Simulation summary

r2SCAN+rVV10 run on Ba₄Bi₂O in I4mm finished: electrons per atom (filled shells, Ba 5p) = 5.9, band centre from the valence band top (filled shells, Ba 5p) = -13.54 eV, electrons per atom (filled shells, Bi 6s) = 1.8, band centre from the valence band top (filled shells, Bi 6s) = -9.53 eV, electrons per atom (filled shells, Bi 6p) = 4.8, band centre from the valence band top (filled shells, Bi 6p) = -1.03 eV
r²SCAN run on FeNi₉Sn₂ in P4/mmm finished: electrons per atom (filled shells, Fe 3d) = 6.5, band centre from the Fermi level (filled shells, Fe 3d) = -3.73 eV, electrons per atom (filled shells, Ni 3d) = 8.9, band centre from the Fermi level (filled shells, Ni 3d) = -2.02 eV, electrons per atom (filled shells, Sn 5s) = 1.5, band centre from the Fermi level (filled shells, Sn 5s) = -8.64 eV
r²SCAN run on Ba₅Sn₂Bi in I4/mcm finished: electrons per atom (filled shells, Ba 5p) = 6.0, band centre from the Fermi level (filled shells, Ba 5p) = -14.57 eV, electrons per atom (filled shells, Sn 5s) = 1.7, band centre from the Fermi level (filled shells, Sn 5s) = -6.89 eV, electrons per atom (filled shells, Sn 5p) = 4.0, band centre from the Fermi level (filled shells, Sn 5p) = -1.49 eV
r²SCAN run on Co₈Ge₂B₃ in Pmmn finished: electrons per atom (filled shells, B 2p) = 2.7, band centre from the Fermi level (filled shells, B 2p) = -5.46 eV